DFT results

monoclinic digallium triselenide, (010) surface plane, 17.5 Å film by DFT-PBEsol → surface energy 0.41 J/m²
alpha-alane (aluminium hydride), (11-20) surface plane, 6.6 Å film by DFT-PBEsol → surface energy 0.72 J/m²